First-principles data

* MoF₂(a) → MoF(a) + F(a) on the Mo(110) surface with a preadsorbed carbon density of 10.7 atoms/nm², 1.12 nm² cell: harmonic transition-state theory on optB88-vdW//rev-vdW-DF2 (remark: the same calculation in rev-vdW-DF2 missed its lab check on clean surfaces' barriers; the surface itself rearranges; the layer rearranges into a higher form than its reference, and a lower one may exist; the layer has a lower arrangement that the search missed; may include a further rebuilding of the surface; the saddle is mainly another motion than the bond's breaking) log10 k_fwd (s⁻¹) at 200 °C 7.1, log10 k_fwd (s⁻¹) at 300 °C 8.1, log10 k_fwd (s⁻¹) at 400 °C 8.8
* reaction of adsorbed Al(N(CH₃)₂)2 with adsorbed ScCl₃ to give adsorbed Al(N(CH₃)₂)2Cl and ScCl₂ on the Al/Sc-terminated (111) surface of Al₃Sc: harmonic transition-state theory on rev-vdW-DF2 (remark: this method missed its lab check on barriers) log10 of the forward reaction rate per site in s⁻¹ at unit coverages and 200 °C 1.9, log10 of the forward reaction rate per site in s⁻¹ at unit coverages and 300 °C 3.7, log10 of the forward reaction rate per site in s⁻¹ at unit coverages and 400 °C 4.9, log10 of the site-normalized backward rate constant in s⁻¹ at unit coverages, 300 °C 10.6
* dissociation of adsorbed CO₂ into adsorbed CO and O on O-precovered Ru(0001) (9.8 O atoms per nm²), 1.02 nm² cell: harmonic transition-state theory on optB88-vdW//rev-vdW-DF2 (remark: the same calculation in rev-vdW-DF2 missed its lab check on clean surfaces' barriers) log10 k_fwd (s⁻¹) at 200 °C 2.0, log10 k_fwd (s⁻¹) at 300 °C 3.5, log10 k_fwd (s⁻¹) at 400 °C 4.6, log10 of the site-normalized backward rate constant in s⁻¹ at unit coverages, 300 °C 1.6, log10 of the reactive sticking probability at 300 °C, assuming no blocking by the layer -8.3
* the reaction CH3N(CH2)CHCHN(CH2)CH3* → CH3N(CH2)CHCN(CH2)CH3* + H* on Ni-terminated δ-Ni2Si(100) (axes b < a < c): harmonic transition-state theory on rev-vdW-DF2 (remark: this method missed its lab check on barriers) log10 k_fwd (s⁻¹) at 200 °C 1.3, log10 k_fwd (s⁻¹) at 300 °C 3.5, log10 k_fwd (s⁻¹) at 400 °C 5.0, log10 of the site-normalized backward rate constant in s⁻¹ at unit coverages, 300 °C 9.5
* the reaction CNH2* → CNH* + H* on W(110): harmonic transition-state theory on optB88-vdW//rev-vdW-DF2 (remark: the same calculation in rev-vdW-DF2 missed its lab check on barriers) log10 k_fwd (s⁻¹) at 200 °C 2.8, log10 k_fwd (s⁻¹) at 300 °C 4.7, log10 k_fwd (s⁻¹) at 400 °C 6.1, log10 of the site-normalized backward rate constant in s⁻¹ at unit coverages, 300 °C -1.2
* the reaction Ir(C2H4)(acac)* → Ir(C2H4)* + acac* on Ir(111), acac: acetylacetonate: harmonic transition-state theory on rev-vdW-DF2 (remark: this method missed its lab check on barriers; no saddle, and the path may rise further) log10 k_fwd (s⁻¹) at 200 °C 8.3, log10 k_fwd (s⁻¹) at 300 °C 9.4, log10 k_fwd (s⁻¹) at 400 °C 10.1, log10 of the site-normalized backward rate constant in s⁻¹ at unit coverages, 300 °C 9.1
* H atom transfer from adsorbed CH₃CHC to the Al-terminated RuAl(100) surface, leaving CH₂CHC*: harmonic transition-state theory on r²SCAN+rVV10//rev-vdW-DF2 (remark: the same calculation in rev-vdW-DF2 missed its lab check on barriers) log10 k_fwd (s⁻¹) at 200 °C 0.7, log10 k_fwd (s⁻¹) at 300 °C 2.6, log10 k_fwd (s⁻¹) at 400 °C 4.1, log10 of the site-normalized backward rate constant in s⁻¹ at unit coverages, 300 °C 3.3
* surface dissociation step CH₂CHCH₂* + * → CH₂CHCH* + H* on Ni/Si-terminated NiSi(111): harmonic transition-state theory on rev-vdW-DF2 (remark: this method missed its lab check on barriers; the barrier may be too low, as DFT didn't follow the whole path) log10 k_fwd (s⁻¹) at 200 °C 1.2, log10 k_fwd (s⁻¹) at 300 °C 3.3, log10 k_fwd (s⁻¹) at 400 °C 4.8, log10 of the site-normalized backward rate constant in s⁻¹ at unit coverages, 300 °C 5.2
* reaction Ta(CH3)* → Ta* + CH3* on N-terminated ε-TaN(10-11): harmonic transition-state theory on rev-vdW-DF2 (remark: this method missed its lab check on barriers) log10 k_fwd (s⁻¹) at 200 °C 1.2, log10 k_fwd (s⁻¹) at 300 °C 3.0, log10 k_fwd (s⁻¹) at 400 °C 4.3, log10 of the site-normalized backward rate constant in s⁻¹ at unit coverages, 300 °C 7.8
* CH₂NH_ads → CH₂_ads + NH_ads on ScSi(010) (Sc/Si-term., c < a < b): harmonic transition-state theory on rev-vdW-DF2 (remark: this method missed its lab check on barriers; the program warned about an electronic state) log10 k_fwd (s⁻¹) at 200 °C -1.7, log10 k_fwd (s⁻¹) at 300 °C 0.9, log10 k_fwd (s⁻¹) at 400 °C 2.7, log10 of the site-normalized backward rate constant in s⁻¹ at unit coverages, 300 °C 0.5, log10 γ at 300 °C, γ = reaction probability per gas-surface collision -0.7
* elementary step Ir(CH₂CHCH)(CO)₃* → Ir(CO)₃* + CH₂CHCH* on Si-terminated IrSi(011) (b < a < c setting): harmonic transition-state theory on optB88-vdW//rev-vdW-DF2 (remark: the same calculation in rev-vdW-DF2 missed its lab check on barriers; a lower path, on which other bonds change too, may exist) log10 k_fwd (s⁻¹) at 200 °C 2.5, log10 k_fwd (s⁻¹) at 300 °C 4.1, log10 k_fwd (s⁻¹) at 400 °C 5.2, log10 of the site-normalized backward rate constant in s⁻¹ at unit coverages, 300 °C -4.7
* TaCl₅* + SiI₃* → TaCl₄* + SiClI₃* step on the (101̄2) surface of TaSi₂ with Si termination: harmonic transition-state theory on rev-vdW-DF2 (remark: this method missed its lab check on barriers; further bonds break past the saddle) log10 of the forward reaction rate per site in s⁻¹ at unit coverages and 200 °C 2.0, log10 of the forward reaction rate per site in s⁻¹ at unit coverages and 300 °C 3.8, log10 of the forward reaction rate per site in s⁻¹ at unit coverages and 400 °C 5.1, log10 of the site-normalized backward rate constant in s⁻¹ at unit coverages, 300 °C 11.7
* fragmentation of surface-bound Al(Me-amd)I into AlI and Me-amd adsorbates on the aluminum/cobalt-terminated (110) face of CoAl, Me-amd: N,N'-dimethylacetamidinate: harmonic transition-state theory on rev-vdW-DF2 (remark: this method missed its lab check on barriers; a bond is so stretched that an adsorbate may be little more than its pieces; the barrier may be far too high, as the path may not begin at the reactant's lowest pose) log10 k_fwd (s⁻¹) at 200 °C 0.0, log10 k_fwd (s⁻¹) at 300 °C 1.7, log10 k_fwd (s⁻¹) at 400 °C 2.9
* Al(C₂H₅)₂(acac)* → Al(C₂H₅)₂* + acac* on IrAl(110) (Al/Ir termination), acac: acetylacetonate: harmonic transition-state theory on RPBE//rev-vdW-DF2 (remark: a bond is so stretched that an adsorbate may be little more than its pieces; the barrier may be far too high, as the path may not begin at the reactant's lowest pose; the reactant is unbound in this method, so this means little) log10 k_fwd (s⁻¹) at 200 °C 10.8, log10 k_fwd (s⁻¹) at 300 °C 11.5, log10 k_fwd (s⁻¹) at 400 °C 12.0
* HI* + O* → OH* + I* on an Si-terminated CoSi₂(111) slab: harmonic transition-state theory on r²SCAN+rVV10//rev-vdW-DF2 (remark: the same calculation in rev-vdW-DF2 missed its lab check on barriers) log10 of the forward reaction rate per site in s⁻¹ at unit coverages and 200 °C 12.7, log10 of the forward reaction rate per site in s⁻¹ at unit coverages and 300 °C 12.8, log10 of the forward reaction rate per site in s⁻¹ at unit coverages and 400 °C 12.8, log10 of the site-normalized backward rate constant in s⁻¹ at unit coverages, 300 °C -3.8
* ZnF + H → Zn + HF (all species adsorbed on Rh(111)): harmonic transition-state theory on r²SCAN+rVV10//rev-vdW-DF2 (remark: the same calculation in rev-vdW-DF2 missed its lab check on barriers; the saddle is only one stage's, and another may be higher; DFT didn't follow the whole path; the slab's lower magnetic state isn't used) log10 of the forward reaction rate per site in s⁻¹ at unit coverages and 200 °C 2.4, log10 of the forward reaction rate per site in s⁻¹ at unit coverages and 300 °C 4.2, log10 of the forward reaction rate per site in s⁻¹ at unit coverages and 400 °C 5.5, log10 of the site-normalized backward rate constant in s⁻¹ at unit coverages, 300 °C 12.6
* surface reaction CHCHC_ads → CCHC_ads + H_ads on C54-type TiSi₂(131) terminated by both Si and Ti atoms (axis convention a < b < c): harmonic transition-state theory on r²SCAN+rVV10//rev-vdW-DF2 (remark: the same calculation in rev-vdW-DF2 missed its lab check on barriers) log10 k_fwd (s⁻¹) at 200 °C 3.4, log10 k_fwd (s⁻¹) at 300 °C 5.1, log10 k_fwd (s⁻¹) at 400 °C 6.3, log10 of the site-normalized backward rate constant in s⁻¹ at unit coverages, 300 °C 7.2
* H atom transfer from adsorbed CH₂C to the Si-terminated NbSi₂(101̄2) surface, leaving CHC*: harmonic transition-state theory on r²SCAN+rVV10//rev-vdW-DF2 (remark: the same calculation in rev-vdW-DF2 missed its lab check on barriers) log10 k_fwd (s⁻¹) at 200 °C 6.1, log10 k_fwd (s⁻¹) at 300 °C 7.2, log10 k_fwd (s⁻¹) at 400 °C 8.1, log10 of the site-normalized backward rate constant in s⁻¹ at unit coverages, 300 °C 4.5
* Rh(CH₂CHCH₂)(CO)₂* fragmentation step giving Rh(CO)₂* + CH₂CHCH₂* on a RhAl(110) slab with an Al/Rh mixed termination: harmonic transition-state theory on RPBE//rev-vdW-DF2 log10 k_fwd (s⁻¹) at 200 °C 6.0, log10 k_fwd (s⁻¹) at 300 °C 7.3, log10 k_fwd (s⁻¹) at 400 °C 8.3, log10 of the site-normalized backward rate constant in s⁻¹ at unit coverages, 300 °C 5.5, log10 γ at 300 °C, γ = reaction probability per gas-surface collision 0.0
* the reaction Si(CH3)2(CHCH2)* → Si(CH3)2* + CH2CH* on Al-terminated θ-CuAl2(001): harmonic transition-state theory on optB88-vdW//rev-vdW-DF2 (remark: the same calculation in rev-vdW-DF2 missed its lab check on barriers) log10 k_fwd (s⁻¹) at 200 °C 4.4, log10 k_fwd (s⁻¹) at 300 °C 6.0, log10 k_fwd (s⁻¹) at 400 °C 7.1, log10 of the site-normalized backward rate constant in s⁻¹ at unit coverages, 300 °C 3.0
* bond scission of adsorbed CF₃C(O)₂CHC(O)CF(O)O that gives CF₃C(O)₂CHC(O)CFO* and O* on copper (111): harmonic transition-state theory on RPBE//rev-vdW-DF2 log10 k_fwd (s⁻¹) at 200 °C 11.3, log10 k_fwd (s⁻¹) at 300 °C 11.6, log10 k_fwd (s⁻¹) at 400 °C 11.8, log10 of the site-normalized backward rate constant in s⁻¹ at unit coverages, 300 °C 3.1
* splitting of cyclo[CCHCHCHCHCH] into cyclo[CCCHCHCHCH] and atomic hydrogen on silicon-terminated tetragonal WSi₂(112) (all species adsorbed): harmonic transition-state theory on RPBE//rev-vdW-DF2 log10 k_fwd (s⁻¹) at 200 °C -6.7, log10 k_fwd (s⁻¹) at 300 °C -3.3, log10 k_fwd (s⁻¹) at 400 °C -1.0, log10 of the site-normalized backward rate constant in s⁻¹ at unit coverages, 300 °C -0.1
* reaction Mo(Cp)* + H* → Mo* + CpH* on Si-terminated Mo3Si(110): harmonic transition-state theory on rev-vdW-DF2 (remark: this method missed its lab check on barriers; a lower minimum lies just before the saddle; only an estimate, as no saddle converged) log10 of the forward reaction rate per site in s⁻¹ at unit coverages and 200 °C -16.4, log10 of the forward reaction rate per site in s⁻¹ at unit coverages and 300 °C -11.1, log10 of the forward reaction rate per site in s⁻¹ at unit coverages and 400 °C -7.4
* SiH₂OH* ⟶ SiH₂* + OH* dissociation on the mixed Ru/Si-terminated (110) facet of RuSi (CsCl type): harmonic transition-state theory on RPBE//rev-vdW-DF2 (remark: the saddle is mainly another motion than the bond's breaking) log10 k_fwd (s⁻¹) at 200 °C -1.5, log10 k_fwd (s⁻¹) at 300 °C 1.1, log10 k_fwd (s⁻¹) at 400 °C 2.9, log10 of the site-normalized backward rate constant in s⁻¹ at unit coverages, 300 °C 8.4